| Formula | Space group | Functional | Result |
|---|---|---|---|
| YGa3Al2 | P-3m1 | r2SCAN meta-GGA | volume 18.5 Å³/atom |
| Sc3Zr2Sb3 | P63/mcm | r2SCAN meta-GGA | resistivity times mean free path along worst axis 29.2 ×10⁻¹⁶ Ω m² |
| Na-Eu-Tl-Sn compound NaEuTlSn | F-43m | r2SCAN meta-GGA | calculated band gap with spin-orbit coupling 0.00 eV |
| yttrium vanadium oxide Y₂V₃O₉ | P2₁ | r2SCAN+U | hole mass (along a) 9.0 m_e; hole mass (along b) 23 m_e |
| CuAu-I-type GaSb₀.₅As₀.₅ | - | r2SCAN+rVV10 | electrons per atom (filled shells, Ga 4s) 1.1; band centre from the valence band top (filled shells, Ga 4s) -7.10 eV; electrons per atom (filled shells, Ga 4p) 1.9; electrons per atom (filled shells, Sb 5s) 1.4; band centre from the valence band top (filled shells, Sb 5s) -9.61 eV; electrons per atom (filled shells, Sb 5p) 3.4 |
| C₂₀H₁₇N₃ | P2₁ | r2SCAN meta-GGA | r2SCAN gap without the coupling 1.74 eV |
| lithium thallium protactinium selenide Li₃TlPa₂Se₆ | C2/m | r2SCAN+rVV10 | net moment 0.00 μB/atom |
| barium strontium zinc arsenide BaSrZnAs₂ | Cmc2₁ | r2SCAN+rVV10 | hole mass (along a) 0.21 m_e; hole mass (along b) 0.67 m_e; hole mass (along c) 1.1 m_e |
| La-Fe-Bi compound La₅Fe₂Bi | Fmmm | r2SCAN meta-GGA | states at the Fermi level per eV per atom of its element (La 5d) 0.61; states at the Fermi level per eV per atom of its element (La 4f) 0.056; states at the Fermi level per eV per atom of its element (Fe 3d) 0.37; states at the Fermi level per eV per atom of its element (Bi 6s) 0.010; states at the Fermi level per eV per atom of its element (Bi 6p) 0.082 |
| MgV2Co3Sb3 | Cc | r2SCAN meta-GGA | volume 16.4 Å³/atom |
| RbPdF5 | Imma | r2SCAN+SOC | valence spin splitting 0.00 meV; valence spin splitting coefficient α 0.00 eV Å; conduction spin splitting 0.00 meV; conduction spin splitting coefficient α 0.00 eV Å |
| SrLa2YSe4 | P2/m | r2SCAN+rVV10 | elastic constant (C46) 26.4 GPa |